Relaxed structures from a DFT study of OH adsorbed on Rh(111) precovered with 2.5 Me-amd per nm²

They can include metastable forms and reference structures, such as a clean host or a free molecule. Learned potentials proposed many of the starting structures, and made any amorphous part.

A slab (C16H37N8ORh100), relaxed in rev-vdW-DF2 with the first 50 atoms held:
162
Lattice="13.4753 0 0 -6.7377 11.67 0 0 0 25" pbc="T T F"
Rh 0 1.556 6
Rh 2.695 1.556 6
Rh 5.39 1.556 6
Rh 8.085 1.556 6
Rh 10.78 1.556 6
Rh -1.347 3.89 6
Rh 1.348 3.89 6
Rh 4.043 3.89 6
Rh 6.738 3.89 6
Rh 9.433 3.89 6
Rh -2.695 6.224 6
Rh 0 6.224 6
Rh 2.695 6.224 6
Rh 5.39 6.224 6
Rh 8.085 6.224 6
Rh -4.043 8.558 6
Rh -1.347 8.558 6
Rh 1.348 8.558 6
Rh 4.043 8.558 6
Rh 6.738 8.558 6
Rh -5.39 10.892 6
Rh -2.695 10.892 6
Rh 0 10.892 6
Rh 2.695 10.892 6
Rh 5.39 10.892 6
Rh 1.348 0.778 8.2
Rh 4.043 0.778 8.2
Rh 6.738 0.778 8.2
Rh 9.433 0.778 8.2
Rh 12.128 0.778 8.2
Rh 0 3.112 8.2
Rh 2.695 3.112 8.2
Rh 5.39 3.112 8.2
Rh 8.085 3.112 8.2
Rh 10.78 3.112 8.2
Rh -1.347 5.446 8.2
Rh 1.348 5.446 8.2
Rh 4.043 5.446 8.2
Rh 6.738 5.446 8.2
Rh 9.433 5.446 8.2
Rh -2.695 7.78 8.2
Rh 0 7.78 8.2
Rh 2.695 7.78 8.2
Rh 5.39 7.78 8.2
Rh 8.085 7.78 8.2
Rh -4.043 10.114 8.2
Rh -1.347 10.114 8.2
Rh 1.348 10.114 8.2
Rh 4.043 10.114 8.2
Rh 6.738 10.114 8.2
Rh 1.348 2.336 10.344
Rh 8.085 4.667 10.34
Rh 0.004 9.339 10.342
Rh 5.397 9.333 10.348
Rh 2.698 0.002 10.372
Rh 8.088 0.002 10.373
Rh 10.772 0.002 10.379
Rh -1.353 2.347 10.382
Rh 4.043 2.349 10.374
Rh 6.746 2.323 10.368
Rh 9.42 2.349 10.412
Rh -2.685 4.655 10.379
Rh 0.005 4.669 10.37
Rh 2.71 4.661 10.367
Rh 5.392 4.664 10.371
Rh -4.041 7.007 10.359
Rh -1.327 6.995 10.362
Rh 1.349 6.993 10.374
Rh 4.061 6.997 10.373
Rh 6.747 6.983 10.415
Rh -5.39 9.35 10.381
Rh -2.694 9.35 10.376
Rh 2.698 9.35 10.373
Rh -6.723 11.666 10.376
Rh -1.361 11.665 10.373
Rh 5.381 1.547 12.501
Rh 0.008 1.56 12.511
Rh 2.689 1.574 12.505
Rh 10.805 1.566 12.511
Rh 1.355 3.88 12.501
Rh 6.715 3.856 12.483
Rh 2.686 6.239 12.504
Rh -2.671 6.27 12.478
Rh -4.043 8.538 12.52
Rh -1.341 8.556 12.507
Rh 1.342 8.563 12.504
Rh 4.043 8.563 12.507
Rh 6.743 8.555 12.518
Rh -0.016 10.876 12.502
Rh 5.398 10.891 12.51
Rh 8.088 1.532 12.64
Rh -1.337 3.899 12.645
Rh 4.032 3.897 12.645
Rh 9.405 3.897 12.568
Rh 0 6.226 12.642
Rh 5.372 6.223 12.647
Rh 8.087 6.201 12.578
Rh -2.699 10.881 12.639
Rh -5.381 10.892 12.653
Rh 2.699 10.894 12.653
O 8.819 5.097 14.267
H 9.63 5.552 14.586
N 8.128 1.375 14.68
N -1.276 4.073 14.684
N 4.089 4.054 14.686
N -0.003 6.027 14.681
N 5.322 6.034 14.683
N -5.179 10.931 14.691
N -2.847 10.868 14.681
N 2.598 11.048 14.696
H 2.696 2.498 14.808
H 10.767 2.56 14.834
H 6.754 2.946 14.772
H 0.812 7.943 14.835
H 6.166 7.942 14.818
H 3.442 9.137 14.818
H -0.786 10.512 14.765
H 6.218 10.766 14.809
C 8.78 0.412 15.339
C -0.524 4.978 15.324
C 4.79 4.993 15.332
C -4.008 10.958 15.337
C 7.464 2.428 15.441
C 0.742 7.023 15.44
C -1.609 10.787 15.448
C 3.429 3.006 15.458
C 11.548 3.023 15.46
C 6.029 7.051 15.455
C 3.211 9.985 15.486
C 7.069 10.973 15.478
H 1.78 6.695 15.653
H -1.223 2.22 15.753
H 4.142 2.235 15.81
H 8.17 3.195 15.806
H 7.037 6.708 15.756
H 5.402 0.087 15.908
H 0.155 0.301 15.926
H 4.161 10.3 15.957
H -1.655 10.011 16.235
H 6.883 2.021 16.289
H 2.877 3.41 16.326
H 5.461 7.364 16.349
H 2.532 9.611 16.274
H 7.061 10.213 16.28
H 11.055 3.421 16.366
H 0.241 7.288 16.388
C 8.896 0.495 16.848
C -0.25 4.803 16.804
C 5.002 4.879 16.828
C -4.008 11.088 16.846
H -0.274 3.744 17.084
H 0.738 5.2 17.065
H 6.012 5.215 17.096
H 9.826 0.033 17.197
H 1.917 0.075 17.181
H 8.885 1.537 17.186
H 4.887 3.846 17.171
H -3.064 11.501 17.215
H -4.158 10.106 17.327
H 1.321 11.642 17.342
H -0.996 5.331 17.422
H 4.285 5.505 17.386

A slab (C16H37N8ORh100), relaxed in rev-vdW-DF2 with the first 50 atoms held:
162
Lattice="13.4753 0 0 -6.7377 11.67 0 0 0 25" pbc="T T F"
Rh 0 1.556 6
Rh 2.695 1.556 6
Rh 5.39 1.556 6
Rh 8.085 1.556 6
Rh 10.78 1.556 6
Rh -1.347 3.89 6
Rh 1.348 3.89 6
Rh 4.043 3.89 6
Rh 6.738 3.89 6
Rh 9.433 3.89 6
Rh -2.695 6.224 6
Rh 0 6.224 6
Rh 2.695 6.224 6
Rh 5.39 6.224 6
Rh 8.085 6.224 6
Rh -4.043 8.558 6
Rh -1.347 8.558 6
Rh 1.348 8.558 6
Rh 4.043 8.558 6
Rh 6.738 8.558 6
Rh -5.39 10.892 6
Rh -2.695 10.892 6
Rh 0 10.892 6
Rh 2.695 10.892 6
Rh 5.39 10.892 6
Rh 1.348 0.778 8.2
Rh 4.043 0.778 8.2
Rh 6.738 0.778 8.2
Rh 9.433 0.778 8.2
Rh 12.128 0.778 8.2
Rh 0 3.112 8.2
Rh 2.695 3.112 8.2
Rh 5.39 3.112 8.2
Rh 8.085 3.112 8.2
Rh 10.78 3.112 8.2
Rh -1.347 5.446 8.2
Rh 1.348 5.446 8.2
Rh 4.043 5.446 8.2
Rh 6.738 5.446 8.2
Rh 9.433 5.446 8.2
Rh -2.695 7.78 8.2
Rh 0 7.78 8.2
Rh 2.695 7.78 8.2
Rh 5.39 7.78 8.2
Rh 8.085 7.78 8.2
Rh -4.043 10.114 8.2
Rh -1.347 10.114 8.2
Rh 1.348 10.114 8.2
Rh 4.043 10.114 8.2
Rh 6.738 10.114 8.2
Rh 1.348 2.336 10.344
Rh 8.085 4.667 10.34
Rh 0.004 9.339 10.342
Rh 5.397 9.333 10.348
Rh 2.698 0.003 10.371
Rh 8.088 0.002 10.373
Rh 10.771 0.002 10.379
Rh -1.354 2.345 10.377
Rh 4.044 2.349 10.373
Rh 6.746 2.323 10.367
Rh 9.419 2.35 10.412
Rh -2.685 4.654 10.38
Rh 0.005 4.669 10.375
Rh 2.709 4.661 10.368
Rh 5.392 4.665 10.371
Rh -4.042 7.007 10.358
Rh -1.327 6.995 10.362
Rh 1.35 6.993 10.374
Rh 4.061 6.997 10.373
Rh 6.747 6.983 10.415
Rh -5.39 9.35 10.381
Rh -2.694 9.35 10.376
Rh 2.697 9.35 10.374
Rh -6.723 11.666 10.374
Rh -1.361 11.665 10.373
Rh 5.38 1.547 12.501
Rh 0.009 1.561 12.507
Rh 2.691 1.575 12.504
Rh 10.805 1.565 12.51
Rh 1.356 3.88 12.504
Rh 6.715 3.856 12.483
Rh 2.684 6.239 12.504
Rh -2.673 6.271 12.476
Rh -4.043 8.538 12.52
Rh -1.34 8.556 12.508
Rh 1.343 8.563 12.505
Rh 4.043 8.564 12.508
Rh 6.743 8.556 12.518
Rh -0.016 10.875 12.503
Rh 5.399 10.89 12.509
Rh 8.088 1.533 12.639
Rh -1.337 3.901 12.642
Rh 4.034 3.898 12.644
Rh 9.406 3.897 12.572
Rh -0.006 6.223 12.646
Rh 5.372 6.224 12.646
Rh 8.085 6.2 12.577
Rh -2.7 10.881 12.64
Rh -5.381 10.893 12.651
Rh 2.699 10.895 12.655
O 8.811 5.1 14.273
H 9.614 5.572 14.582
N 8.118 1.376 14.678
N -1.288 4.056 14.684
N 4.087 4.058 14.684
N -0.044 6.03 14.688
N 5.323 6.037 14.681
N -2.855 10.871 14.682
N -5.185 10.958 14.688
N 2.609 11.063 14.698
H 11.281 2.171 14.779
H 2.692 2.503 14.8
H 6.715 2.922 14.763
H 1.28 7.645 14.774
H 6.178 7.94 14.816
H 3.496 9.172 14.823
H -0.8 10.479 14.775
H 6.211 10.808 14.808
C 8.778 0.42 15.339
C 4.785 4.999 15.331
C -0.694 5.061 15.338
C -4.015 10.985 15.335
C 7.434 2.419 15.435
C 3.413 3.02 15.457
C 11.533 3.006 15.457
C 0.656 7.051 15.463
C 6.031 7.052 15.454
C 3.234 10.009 15.492
C -1.617 10.785 15.451
C 7.062 11.046 15.468
H 4.119 2.254 15.834
H 8.125 3.201 15.799
H 7.035 6.705 15.763
H 5.41 0.09 15.889
H 0.151 0.396 15.864
H 10.585 3.35 15.912
H -0.04 7.752 15.962
H 4.169 10.343 15.98
H -1.285 2.6 16.248
H 1.332 6.609 16.219
H 6.858 2.005 16.283
H 2.844 3.437 16.308
H 5.459 7.372 16.344
H 2.551 9.615 16.267
H -1.678 10.03 16.256
H 7.047 10.326 16.308
C 8.886 0.501 16.848
C 4.984 4.892 16.828
C -4.02 11.148 16.841
C -0.763 5.09 16.851
H 5.992 5.224 17.104
H 9.829 0.067 17.199
H 1.934 0.181 17.152
H 8.842 1.54 17.193
H 4.861 3.861 17.177
H -1.722 4.695 17.209
H -0.65 6.107 17.24
H -3.061 11.527 17.209
H 0.036 4.469 17.291
H -4.22 10.187 17.344
H 1.327 11.619 17.337
H 4.264 5.523 17.376

A slab (C16H37N8ORh100), relaxed in rev-vdW-DF2 with the first 50 atoms held:
162
Lattice="13.4753 0 0 -6.7377 11.67 0 0 0 25" pbc="T T F"
Rh 0 1.556 6
Rh 2.695 1.556 6
Rh 5.39 1.556 6
Rh 8.085 1.556 6
Rh 10.78 1.556 6
Rh -1.347 3.89 6
Rh 1.348 3.89 6
Rh 4.043 3.89 6
Rh 6.738 3.89 6
Rh 9.433 3.89 6
Rh -2.695 6.224 6
Rh 0 6.224 6
Rh 2.695 6.224 6
Rh 5.39 6.224 6
Rh 8.085 6.224 6
Rh -4.043 8.558 6
Rh -1.347 8.558 6
Rh 1.348 8.558 6
Rh 4.043 8.558 6
Rh 6.738 8.558 6
Rh -5.39 10.892 6
Rh -2.695 10.892 6
Rh 0 10.892 6
Rh 2.695 10.892 6
Rh 5.39 10.892 6
Rh 1.348 0.778 8.2
Rh 4.043 0.778 8.2
Rh 6.738 0.778 8.2
Rh 9.433 0.778 8.2
Rh 12.128 0.778 8.2
Rh 0 3.112 8.2
Rh 2.695 3.112 8.2
Rh 5.39 3.112 8.2
Rh 8.085 3.112 8.2
Rh 10.78 3.112 8.2
Rh -1.347 5.446 8.2
Rh 1.348 5.446 8.2
Rh 4.043 5.446 8.2
Rh 6.738 5.446 8.2
Rh 9.433 5.446 8.2
Rh -2.695 7.78 8.2
Rh 0 7.78 8.2
Rh 2.695 7.78 8.2
Rh 5.39 7.78 8.2
Rh 8.085 7.78 8.2
Rh -4.043 10.114 8.2
Rh -1.347 10.114 8.2
Rh 1.348 10.114 8.2
Rh 4.043 10.114 8.2
Rh 6.738 10.114 8.2
Rh 4.044 2.328 10.342
Rh 12.125 2.336 10.341
Rh 6.74 7.003 10.343
Rh 0.007 9.331 10.347
Rh 10.781 0.003 10.368
Rh 1.347 2.345 10.372
Rh 6.739 2.34 10.377
Rh 9.431 2.347 10.368
Rh -0.001 4.667 10.375
Rh 2.682 4.657 10.379
Rh 5.407 4.662 10.373
Rh 8.088 4.669 10.37
Rh 10.766 4.665 10.376
Rh -4.042 7.018 10.376
Rh -1.338 6.991 10.371
Rh 1.338 6.995 10.375
Rh 4.034 6.999 10.35
Rh -2.697 9.33 10.376
Rh 2.717 9.337 10.415
Rh 5.392 9.35 10.369
Rh 8.078 9.317 10.409
Rh -4.034 11.656 10.372
Rh -1.358 11.656 10.378
Rh 1.365 11.664 10.376
Rh 6.734 11.664 10.376
Rh 5.388 1.547 12.514
Rh 8.078 1.533 12.506
Rh -0.004 1.58 12.505
Rh 2.694 1.56 12.506
Rh 10.779 1.582 12.498
Rh -1.363 3.885 12.506
Rh 4.047 3.874 12.504
Rh -2.694 6.228 12.503
Rh 2.713 6.223 12.512
Rh 5.389 6.178 12.486
Rh 8.088 6.234 12.499
Rh -1.328 8.552 12.501
Rh 1.359 8.553 12.521
Rh -5.405 10.924 12.507
Rh 0.002 10.879 12.507
Rh 6.75 3.874 12.649
Rh 9.428 3.889 12.641
Rh 0.01 6.224 12.643
Rh 4.054 8.532 12.576
Rh -4.051 8.567 12.64
Rh 6.716 8.561 12.563
Rh 2.701 10.893 12.65
Rh 5.385 10.957 12.621
Rh 1.35 3.904 12.654
Rh -2.7 10.889 12.658
O 5.392 8.249 14.204
H 5.32 9.152 14.617
N 9.271 3.867 14.685
N 6.941 3.974 14.685
N 1.247 4.069 14.697
N 0.086 6.092 14.683
N -3.989 8.71 14.681
N -2.818 10.729 14.699
N 2.89 11.048 14.693
N 5.221 11.003 14.704
H 4.75 0.975 14.818
H 2.042 2.14 14.818
H 11.309 3.406 14.802
H 4.865 3.806 14.815
H 8.201 7.058 14.761
H -1.203 7.736 14.8
H 0.851 10.637 14.866
H -6.183 10.783 14.893
C 8.111 4.016 15.333
C 0.735 5.125 15.339
C -3.365 9.69 15.342
C 4.045 11.233 15.325
C 10.512 3.814 15.45
C -0.49 7.194 15.446
C 8.838 7.647 15.443
C 6.458 11.255 15.441
C 4.506 0.136 15.491
H -0.052 0.666 15.513
C 1.857 3.001 15.482
C 5.709 4.11 15.456
C 1.644 11.133 15.45
H 8.064 0.513 15.605
H -2.63 4.818 15.777
H 5.522 5.157 15.762
H 0.278 7.923 15.773
H 2.83 3.297 15.917
H -3.902 6.95 15.89
H -1.29 11.5 15.985
H 8.18 8.042 16.238
H 3.808 0.515 16.26
H 1.193 2.656 16.297
H 10.433 3.153 16.332
H 5.702 3.46 16.35
H -1.048 6.84 16.333
H 1.714 10.62 16.426
H 6.435 10.821 16.457
C 10.794 0.035 16.764
C 8.107 4.249 16.83
C 0.892 5.238 16.841
H 11.603 0.761 16.916
C -3.278 9.631 16.853
H 9.851 0.52 17.033
H 7.325 4.969 17.105
H 1.034 6.284 17.138
H 9.066 4.644 17.179
H 1.755 4.667 17.198
H -3.315 8.598 17.215
H -2.345 10.083 17.212
H -4.114 10.18 17.32
H 7.904 3.315 17.382
H -0.003 4.861 17.366
H 4.224 10.87 17.465

A slab (C16H37N8ORh100), relaxed in rev-vdW-DF2 with the first 50 atoms held:
162
Lattice="13.4753 0 0 -6.7377 11.67 0 0 0 25" pbc="T T F"
Rh 0 1.556 6
Rh 2.695 1.556 6
Rh 5.39 1.556 6
Rh 8.085 1.556 6
Rh 10.78 1.556 6
Rh -1.347 3.89 6
Rh 1.348 3.89 6
Rh 4.043 3.89 6
Rh 6.738 3.89 6
Rh 9.433 3.89 6
Rh -2.695 6.224 6
Rh 0 6.224 6
Rh 2.695 6.224 6
Rh 5.39 6.224 6
Rh 8.085 6.224 6
Rh -4.043 8.558 6
Rh -1.347 8.558 6
Rh 1.348 8.558 6
Rh 4.043 8.558 6
Rh 6.738 8.558 6
Rh -5.39 10.892 6
Rh -2.695 10.892 6
Rh 0 10.892 6
Rh 2.695 10.892 6
Rh 5.39 10.892 6
Rh 1.348 0.778 8.2
Rh 4.043 0.778 8.2
Rh 6.738 0.778 8.2
Rh 9.433 0.778 8.2
Rh 12.128 0.778 8.2
Rh 0 3.112 8.2
Rh 2.695 3.112 8.2
Rh 5.39 3.112 8.2
Rh 8.085 3.112 8.2
Rh 10.78 3.112 8.2
Rh -1.347 5.446 8.2
Rh 1.348 5.446 8.2
Rh 4.043 5.446 8.2
Rh 6.738 5.446 8.2
Rh 9.433 5.446 8.2
Rh -2.695 7.78 8.2
Rh 0 7.78 8.2
Rh 2.695 7.78 8.2
Rh 5.39 7.78 8.2
Rh 8.085 7.78 8.2
Rh -4.043 10.114 8.2
Rh -1.347 10.114 8.2
Rh 1.348 10.114 8.2
Rh 4.043 10.114 8.2
Rh 6.738 10.114 8.2
Rh 4.044 2.328 10.342
Rh 12.125 2.336 10.341
Rh 4.034 6.999 10.35
Rh 6.74 7.003 10.343
Rh 0.007 9.331 10.347
Rh 10.781 0.003 10.368
Rh 1.347 2.345 10.371
Rh 6.739 2.339 10.378
Rh 9.431 2.347 10.368
Rh -0.001 4.667 10.375
Rh 2.682 4.657 10.379
Rh 5.407 4.662 10.373
Rh 8.088 4.669 10.37
Rh 10.766 4.665 10.376
Rh -4.042 7.017 10.376
Rh -1.338 6.991 10.371
Rh 1.338 6.995 10.375
Rh -2.697 9.33 10.376
Rh 2.717 9.337 10.415
Rh 5.392 9.35 10.369
Rh 8.078 9.316 10.409
Rh -4.034 11.656 10.372
Rh -1.358 11.656 10.378
Rh 1.365 11.664 10.376
Rh 6.734 11.664 10.376
Rh 5.388 1.547 12.514
Rh 8.078 1.533 12.506
Rh -0.004 1.58 12.505
Rh 2.694 1.56 12.506
Rh 10.779 1.582 12.498
Rh -1.363 3.885 12.506
Rh 4.047 3.874 12.504
Rh -2.694 6.228 12.503
Rh 2.713 6.223 12.512
Rh 5.389 6.178 12.485
Rh 8.088 6.234 12.499
Rh -1.327 8.552 12.501
Rh 1.359 8.552 12.521
Rh -5.405 10.924 12.507
Rh 0.002 10.879 12.507
Rh 6.75 3.874 12.649
Rh 9.428 3.889 12.641
Rh 0.01 6.223 12.644
Rh 4.054 8.532 12.576
Rh -4.051 8.567 12.64
Rh 6.716 8.561 12.563
Rh 2.701 10.893 12.65
Rh 5.385 10.957 12.621
Rh 1.35 3.904 12.653
Rh -2.7 10.889 12.658
O 5.392 8.248 14.204
H 5.321 9.15 14.617
N 9.271 3.865 14.685
N 6.942 3.974 14.685
N 1.245 4.068 14.696
N 0.085 6.091 14.684
N -3.988 8.709 14.681
N -2.819 10.729 14.699
N 2.889 11.044 14.693
N 5.221 11.003 14.704
H 4.744 0.977 14.819
H 2.032 2.136 14.821
H 11.309 3.404 14.799
H 4.864 3.815 14.814
H 8.201 7.057 14.761
H -1.211 7.729 14.799
H 0.85 10.635 14.863
H -6.183 10.789 14.89
C 8.111 4.014 15.333
C 0.734 5.124 15.339
C -3.364 9.69 15.342
C 4.044 11.228 15.326
C -0.498 7.19 15.447
C 8.84 7.645 15.443
C 6.457 11.256 15.442
C 4.504 0.136 15.491
H -0.057 0.667 15.519
C 1.856 3.002 15.482
C 10.512 3.805 15.45
C 5.71 4.112 15.456
C 1.644 11.125 15.451
H 8.065 0.504 15.614
H -2.631 4.807 15.787
H 5.527 5.159 15.767
H 0.265 7.921 15.777
H 2.834 3.295 15.907
H -3.899 6.947 15.887
H -1.289 11.501 15.982
H 8.184 8.039 16.24
H 3.808 0.512 16.263
H 1.199 2.665 16.305
H 10.432 3.136 16.326
H 5.7 3.459 16.347
H -1.059 6.831 16.33
H 1.713 10.604 16.422
H 6.436 10.816 16.456
C 10.794 0.023 16.767
C 8.106 4.243 16.831
C 0.896 5.23 16.841
H 11.599 0.753 16.923
C -3.273 9.63 16.853
H 9.848 0.5 17.041
H 7.332 4.97 17.105
H 9.069 4.626 17.183
H 1.796 4.707 17.181
H 0.979 6.277 17.152
H -3.319 8.598 17.216
H -2.336 10.073 17.208
H -4.103 10.187 17.322
H 7.891 3.309 17.379
H 0.032 4.791 17.369
H 4.23 10.855 17.463
